Simulation summary

HSE06 at r2SCAN's lattice gives interstitial H in MgO [Fm-3m] (charge +1, C3v symmetry, local vibrational mode: the 2nd highest of 2, a bend or wag of H across its bond to O, 2-fold degenerate) a harmonic wavenumber of 1127 cm^-1.

ωB97X-D3(BJ) gives gaseous Bi(SH)⁻ (doublet, anion of: (sulfanyl)bismuth) a harmonic vibrational frequency of mode 1 of 3 (ascending order) of 293 cm^-1, a harmonic vibrational frequency of mode 2 of 3 (ascending order) of 632 cm^-1 and a harmonic vibrational frequency of mode 3 of 3 (ascending order) of 2728 cm^-1.

r2SCAN+rVV10 predicts that the band of the antisymmetric deformation of CH3 bonded to N (mixed with the antisymmetric deformation of CH3 bonded to C; scissor of CH2 bonded to C and N; 6 modes per cell) at the reacting site after the step N-H* + Hf(NEtMe)4 → N-Hf(NEtMe)3* + HNEtMe on β-Si3N4(0001) with 6.0 NH2 and 6.0 NH per nm² (1.5 nm² cell) (remark: such values missed their lab check in r2SCAN+rVV10; the product may have lower forms) has an intensity-weighted ⟨ν̃_harm⟩ of 1477 cm^-1 and a harmonic wavenumber with deuterium substituted for hydrogen of 1064 cm^-1.

PBEsol at r2SCAN's lattice gives O_i–H_i in 4H-SiC (4H polytype, charge +1, Cs symmetry, local vibrational mode: the highest of 7, mainly a stretch of C-H) a harmonic wavenumber of 2881 cm^-1.

RPBE at r2SCAN's lattice predicts that H_i–C_Al in alpha-Al2O3 [#167] (charge 0, C3 symmetry, local vibrational mode: the 2nd highest of 4, a bend or wag of H across its bond to C, 2-fold degenerate) has a harmonic wavenumber of 1372 cm^-1.

PBEsol gives the band of the O-H stretch of OH bonded to Si (2 modes per cell) at the reacting site before the step O-H* + SiH2I2 → O-SiH2I* + HI on OH-terminated α-cristobalite SiO2(101) with 4.9 single Si-OH groups per nm² (supercell cross-section 1.6 nm²) (remark: such values missed their lab check in r2SCAN+rVV10) an intensity-weighted ⟨ν̃_harm⟩ of 3588 cm^-1.

ωB97X-D3(BJ) gives gaseous AuBr2 (name: gold dibromide) a harmonic vibrational frequency of mode 1 of 4 (ascending order) of 35 cm^-1, a harmonic vibrational frequency of mode 2 of 4 (ascending order) of 60 cm^-1, a harmonic vibrational frequency of mode 3 of 4 (ascending order) of 244 cm^-1 and a harmonic vibrational frequency of mode 4 of 4 (ascending order) of 308 cm^-1.

RPBE at r2SCAN's lattice predicts that As on C's site next to interstitial C in C [Fd-3m] (charge 0, Cs symmetry, local vibrational mode: the highest of 4 found about its light atoms, mainly a stretch of C-C) (remark: the defect's name may not fit its relaxed structure; the defect has a further local mode, which wasn't calculated) has a harmonic wavenumber of 1823 cm^-1.